r²SCAN run on scheelite-type scandium vanadate finished: density ρ = 4.25 g/cc, ΔE vs. competing phases = 24 meV atom⁻¹, cohesive energy per atom = 6.46 eV per atom [observed: ScVO4 (I41/amd): density = 3.6 g/cm³]